HISS run on Nb2Zr3CN4 (#8), neutral C-on-N antisite defect (CN) (site 1 of 4), supercell of 30 atoms finished: near-Fermi-level density of states (DOS, window half-width ≈ 0.4 eV) = 0.290 states/eV per atom
PBEsol run on AlPt4Sc2Si (#38) finished: near-Fermi-level density of states (DOS, window half-width ≈ 0.4 eV) = 0.333 states/eV per atom
r2SCAN run on Cu2YP2 (#129) finished: near-Fermi-level density of states (DOS, window half-width ≈ 0.4 eV) = 0.223 states/eV per atom
r2SCAN+D3(BJ)-ATM run on Mo3TiS4Se4 (#156), Br on the S site (BrS) (site 1 of 4), 1-in-16 replacement finished: near-Fermi-level density of states (DOS, window half-width ≈ 0.4 eV) = 0.246 states/eV per atom
PBEsol run on TiTa3Si4 (#36) finished: near-Fermi-level density of states (DOS, window half-width ≈ 0.4 eV) = 0.520 states/eV per atom, E_mix (ref. TiSi and TaSi, both Pnma) = -15.46 meV/atom
HSE06 run on TiAlN (I-4m2), Zr substituting for Ti, 1 in 10 finished: near-Fermi-level density of states (DOS, window half-width ≈ 0.4 eV) = 0.300 states/eV per atom
HSE06 run on Mo3TaSe7Te (#8), neutral Mo monovacancy (VMo) (next to 6 Se), supercell of 24 atoms finished: near-Fermi-level density of states (DOS, window half-width ≈ 0.4 eV) = 0.201 states/eV per atom
PBEsol run on Sn4Ga3MgSr2 (#21), Sb on the Sn site (SbSn) (site 1 of 3), 1-in-12 replacement finished: near-Fermi-level density of states (DOS, window half-width ≈ 0.4 eV) = 0.363 states/eV per atom
r2SCAN run on Ir3RhAl4 (I4/mmm), Ge substituting for Al, 1 in 16 finished: near-Fermi-level density of states (DOS, window half-width ≈ 0.4 eV) = 0.380 states/eV per atom
PBEsol run on Nb5Cr (Cmmm), neutral Cr vacancy, 24-atom cell finished: near-Fermi-level density of states (DOS, window half-width ≈ 0.4 eV) = 1.213 states/eV per atom
BEEF-vdW run on Al2Co3Mo3 (#155), In on the Al site (InAl), 1-in-8 replacement finished: near-Fermi-level density of states (DOS, window half-width ≈ 0.4 eV) = 0.923 states/eV per atom
r2SCAN run on In3CuPd4 (#123), Cd on the Pd site (CdPd) (8-fold site), 1-in-16 replacement finished: near-Fermi-level density of states (DOS, window half-width ≈ 0.4 eV) = 0.320 states/eV per atom